When Mg4SnSiGe2O12 (P1) is calculated with PBEsol+D3(BJ) (remark: doubtful: it includes the strain energy of another functional's geometry), the energy of mixing from Mg2SnGeO6 and Mg2SiGeO6 in the Cm structure is -18.23 meV/atom.